Simulation summary

[r2SCAN+rVV10] C7H13BF3N (P21/m): mean atoms-in-molecules (AIM) basin volume for C = 7.8 Å^3, mean atoms-in-molecules (AIM) basin volume for H = 5.9 Å^3, mean atoms-in-molecules (AIM) basin volume for B = 1.1 Å^3, mean atoms-in-molecules (AIM) basin volume for N = 7.9 Å^3, mean atoms-in-molecules (AIM) basin volume for F = 15.6 Å^3
[r2SCAN+rVV10] Ba-Rh-Bi compound Ba2RhBi6 (P-3m1, no. 164): mean atoms-in-molecules (AIM) basin volume for Ba = 27.9 Å^3, mean atoms-in-molecules (AIM) basin volume for Rh = 21.0 Å^3, mean atoms-in-molecules (AIM) basin volume for Bi = 34.3 Å^3
[r2SCAN+rVV10] cesium thallium bismuth iodide (CsTl2BiI6) (R3, no. 146): mean atoms-in-molecules (AIM) basin volume for Cs = 41.8 Å^3, mean atoms-in-molecules (AIM) basin volume for Tl = 33.7 Å^3, mean atoms-in-molecules (AIM) basin volume for Bi = 24.8 Å^3, mean atoms-in-molecules (AIM) basin volume for I = 54.4 Å^3
[r2SCAN+rVV10] Sr6PdSb2 (P-62m): mean atoms-in-molecules (AIM) basin volume for Sr = 24.2 Å^3, mean atoms-in-molecules (AIM) basin volume for Pd = 59.4 Å^3, mean atoms-in-molecules (AIM) basin volume for Sb = 57.5 Å^3
[r2SCAN] RhPt5Zn4 (P4/mmm): mean atoms-in-molecules (AIM) basin volume for Rh = 13.9 Å^3, mean atoms-in-molecules (AIM) basin volume for Pt = 17.7 Å^3, mean atoms-in-molecules (AIM) basin volume for Zn = 10.1 Å^3
[r2SCAN] lanthanum ruthenium germanide (La8RuGe2) (C2/m, no. 12): mean atoms-in-molecules (AIM) basin volume for La = 30.4 Å^3, mean atoms-in-molecules (AIM) basin volume for Ru = 33.3 Å^3, mean atoms-in-molecules (AIM) basin volume for Ge = 34.2 Å^3
[r2SCAN] Sc10Ge3Si3 (P-62m, no. 189): mean atoms-in-molecules (AIM) basin volume for Sc = 13.0 Å^3, mean atoms-in-molecules (AIM) basin volume for Ge = 30.5 Å^3, mean atoms-in-molecules (AIM) basin volume for Si = 30.6 Å^3
[r2SCAN] nickel ruthenium antimonide (NiRuSb4) (P2/m, no. 10): mean atoms-in-molecules (AIM) basin volume for Ni = 13.8 Å^3, mean atoms-in-molecules (AIM) basin volume for Ru = 18.6 Å^3, mean atoms-in-molecules (AIM) basin volume for Sb = 24.0 Å^3
[r2SCAN] Mg-Ag-Au compound Mg2Ag8Au (C2/m, no. 12): mean atoms-in-molecules (AIM) basin volume for Mg = 6.3 Å^3, mean atoms-in-molecules (AIM) basin volume for Ag = 19.9 Å^3, mean atoms-in-molecules (AIM) basin volume for Au = 20.2 Å^3
[r2SCAN+rVV10] C8H14AgNO5S (P-1, no. 2): mean atoms-in-molecules (AIM) basin volume for Ag = 22.0 Å^3, mean atoms-in-molecules (AIM) basin volume for C = 9.8 Å^3, mean atoms-in-molecules (AIM) basin volume for O = 17.0 Å^3, mean atoms-in-molecules (AIM) basin volume for N = 12.4 Å^3, mean atoms-in-molecules (AIM) basin volume for H = 4.6 Å^3, mean atoms-in-molecules (AIM) basin volume for S = 5.1 Å^3
[r2SCAN] Y-Sc compound YSc5 (R32, no. 155): mean atoms-in-molecules (AIM) basin volume for Y = 26.8 Å^3, mean atoms-in-molecules (AIM) basin volume for Sc = 24.3 Å^3
[r2SCAN] Pd-Pt-Ag compound Pd12PtAg3 (P4/mmm, no. 123): mean atoms-in-molecules (AIM) basin volume for Pd = 15.3 Å^3, mean atoms-in-molecules (AIM) basin volume for Pt = 16.9 Å^3, mean atoms-in-molecules (AIM) basin volume for Ag = 14.9 Å^3
[r2SCAN] calcium platinum germanide (Ca2PtGe) (Amm2, no. 38): mean atoms-in-molecules (AIM) basin volume for Ca = 15.3 Å^3, mean atoms-in-molecules (AIM) basin volume for Pt = 37.0 Å^3, mean atoms-in-molecules (AIM) basin volume for Ge = 31.8 Å^3
[r2SCAN] Y-Co-Al-Sn compound Y3CoAl3Sn2 (P-62m, no. 189): mean atoms-in-molecules (AIM) basin volume for Y = 16.4 Å^3, mean atoms-in-molecules (AIM) basin volume for Co = 23.9 Å^3, mean atoms-in-molecules (AIM) basin volume for Al = 16.1 Å^3, mean atoms-in-molecules (AIM) basin volume for Sn = 35.5 Å^3
[r2SCAN] manganese aluminum silicide (MnAl2Si) (P63/mmc, no. 194): mean atoms-in-molecules (AIM) basin volume for Mn = 18.3 Å^3, mean atoms-in-molecules (AIM) basin volume for Al = 8.7 Å^3, mean atoms-in-molecules (AIM) basin volume for Si = 18.8 Å^3
[r2SCAN] scandium hafnium iridium boride (Sc2HfIr5B2) (P4/mbm, no. 127): mean atoms-in-molecules (AIM) basin volume for Sc = 9.7 Å^3, mean atoms-in-molecules (AIM) basin volume for Hf = 11.6 Å^3, mean atoms-in-molecules (AIM) basin volume for Ir = 19.5 Å^3, mean atoms-in-molecules (AIM) basin volume for B = 6.9 Å^3